Pt$_4$In, (100)-oriented slab, ≈9-Å-thick layer, film plane {310} in the underlying cubic frame, outermost Pt exchanged for Pd / r2SCAN meta-GGA / E$_{vac}$ − E$_F$ 4.69 eV